{"compound": "amorphous 1:4:1 indium-gallium-zinc oxide", "system": "Ga atom (bonded to 5 O; 2.42 Å from the defect) at interstitial H (charge -1; as a hydroxyl; nearest metals Ga at 2.4 Å, Ga at 2.7 Å, In at 2.8 Å, In at 3.0 Å and Ga at 3.1 Å)", "method": "r²SCAN", "remark": "such values missed their lab check; a learned potential made the glass; metals trap two of the electrons, and in HSE06 such forms are almost never as stable as charge +1", "C_Q(⁷¹Ga) [MHz]": 12.3, "electric-field-gradient (EFG) asymmetry η": 0.58}
{"compound": "a-Ga-Zn-O (cation ratio Ga:Zn = 1:2)", "system": "Ga atom (bonded to 4 O; to 5 O without the defect; 2.30 Å from the defect) at an O vacancy (charge +2; the missing O was bonded to 1 Ga and 3 Zn; nearest metals Zn at 2.1 Å, Ga at 2.3 Å, Zn at 2.5 Å, Zn at 2.7 Å and Zn at 2.9 Å)", "method": "r²SCAN", "remark": "such values missed their lab check; a learned potential made the glass; includes a lasting rearrangement of the glass", "C_Q(⁷¹Ga) [MHz]": 27.3, "electric-field-gradient (EFG) asymmetry η": 0.60}
{"compound": "a-Ga₂O₃", "system": "Ga atom (bonded to 4 O at 1.85 to 1.91 Å), quenched, defect-free, sample ID 8", "method": "LAK on r2SCAN geometries", "remark": "such values missed their lab check; a learned potential made the glass", "C_Q(⁷¹Ga) [MHz]": 20.5}
{"compound": "a-In-Ga-O (cation ratio In:Ga = 2:1)", "system": "Ga atom (bonded to 6 O; 3.66 Å from the defect) at an O vacancy holding two H (charge 0; as two H on metals; the missing O was bonded to 2 In and 2 Ga; nearest metals Ga at 2.0 Å, Ga at 2.0 Å, In at 2.6 Å, In at 2.6 Å and Ga at 3.5 Å)", "method": "r²SCAN", "remark": "such values missed their lab check; a learned potential made the glass; the sign means little, as η is near 1", "C_Q(⁷¹Ga) [MHz]": 12.4, "electric-field-gradient (EFG) asymmetry η": 0.98}
{"compound": "a-Ga-Zn-O (cation ratio Ga:Zn = 1:5)", "system": "Ga atom (bonded to 4 O; 3.33 Å from the defect) at an O vacancy (charge +2; the missing O was bonded to 2 Ga and 1 Zn; nearest metals Ga at 2.1 Å, Zn at 2.6 Å, Zn at 3.0 Å, Ga at 3.3 Å and Zn at 3.4 Å)", "method": "LAK on r2SCAN geometries", "remark": "such values missed their lab check; a learned potential made the glass", "C_Q(⁷¹Ga) [MHz]": 13.1}
{"compound": "amorphous 1:3:6 indium-gallium-zinc oxide", "system": "Ga atom (bonded to 4 O at 1.82 to 1.88 Å), quenched, defect-free, sample ID 8", "method": "r2SCAN with semicore states", "remark": "such values missed their lab check; a learned potential made the glass", "C_Q(⁷¹Ga) [MHz]": 7.1}
{"compound": "a-Ga-Zn-O (cation ratio Ga:Zn = 5:1)", "system": "Ga atom (bonded to 4 O at 1.80 to 1.90 Å), quenched, defect-free, sample ID 6", "method": "r2SCAN with semicore states", "remark": "such values missed their lab check; a learned potential made the glass; the sign means little, as η is near 1", "C_Q(⁷¹Ga) [MHz]": -12.9}
{"compound": "amorphous In-Ga-Zn oxide (In:Ga:Zn = 2:1:3)", "system": "Ga atom (bonded to 4 O; 3.95 Å from the defect) at an O vacancy with two H 3.6 and 3.9 Å away (charge +2; as one H on metal and a hydroxyl; the missing O was bonded to 1 In and 3 Zn; the metals nearest to the vacant site are Zn at 1.7 Å, Zn at 2.2 Å, Zn at 2.2 Å, In at 2.5 Å and Zn at 3.0 Å)", "method": "r²SCAN", "remark": "such values missed their lab check; a learned potential made the glass", "C_Q(⁷¹Ga) [MHz]": 20.0, "electric-field-gradient (EFG) asymmetry η": 0.47}